DFT results

B2IrRuY (I-4m2), point defect Ni_Ru, 1 of 5 replaced / DFT (LDA) / density of states within about 0.4 eV of the Fermi energy: 0.315 states/eV per atom